Simulation summary

monoclinic Cs₄RhO₄ [C2/m, monoclinic]; GGA-PBEsol; shear modulus (Hill average) 11.74 GPa; Young's modulus (Hill average) 30.58 GPa; largest spin moment on one atom 1.351 μB; Poisson's ratio (Hill average) 0.303; longitudinal speed of sound in a polycrystal 2.762 km/s; transverse speed of sound in a polycrystal 1.469 km/s
Sc5RuAl4 [P4/mmm]; SevenNet-0 (machine-learned potential); shear modulus (Hill average) 21.73 GPa; Young's modulus (Hill average) 60.05 GPa; elastic constant C11 109.1 GPa; elastic constant C12 81.47 GPa; elastic constant C13 77.47 GPa; elastic constant C33 85.47 GPa
monoclinic Cs₃HSe₂O₈ [C2/m, monoclinic]; GGA-PBEsol; shear modulus (Hill average) 7.94 GPa; Young's modulus (Hill average) 20.76 GPa; Poisson's ratio (Hill average) 0.308; longitudinal speed of sound in a polycrystal 2.605 km/s; transverse speed of sound in a polycrystal 1.373 km/s; elastic Debye temperature 170.3 K
MnCoPt2Ni2 [P2/m]; SevenNet-0 (machine-learned potential); shear modulus (Hill average) 59.33 GPa; Young's modulus (Hill average) 156.5 GPa; Poisson's ratio (Hill average) 0.319; longitudinal speed of sound in a polycrystal 4.051 km/s; transverse speed of sound in a polycrystal 2.088 km/s; elastic Debye temperature 298.8 K
rhombohedral Sr₂AuN [R3̄m, rhombohedral]; PET-OMAD-S (machine-learned potential); shear modulus (Hill average) 25.68 GPa; Young's modulus (Hill average) 65.39 GPa; elastic constant C11 78.40 GPa; elastic constant C12 28.39 GPa; elastic constant C13 33.12 GPa; elastic constant C33 87.98 GPa
trigonal K₂AgCoH₆ [P3̄m1, trigonal]; GGA-PBEsol; shear modulus (Hill average) 14.23 GPa; Young's modulus (Hill average) 36.08 GPa; elastic constant C11 40.00 GPa; elastic constant C12 13.06 GPa; elastic constant C13 2.17 GPa
rhombohedral YMn₃Al₃GaO₁₂ [R3̄, rhombohedral]; SevenNet-0 (machine-learned potential) (remark: not the ground state); shear modulus (Hill average) 102.3 GPa; Young's modulus (Hill average) 258.5 GPa; highest zone-centre vibration of the computed cell 623.1 cm⁻¹; energy of mixing from YMn3Al4O12 and YMn3Ga4O12 in the Im-3 structure 1.577 meV/atom; Poisson's ratio (Hill average) 0.263; longitudinal speed of sound in a polycrystal 7.911 km/s
hexagonal Sc₃FeGa₃Sn₂ [P6̄2m, hexagonal]; PET-OMat-S (machine-learned potential); shear modulus (Hill average) 36.56 GPa; Young's modulus (Hill average) 94.19 GPa; elastic constant C11 106.1 GPa; elastic constant C12 57.02 GPa; elastic constant C13 54.74 GPa; elastic constant C33 122.4 GPa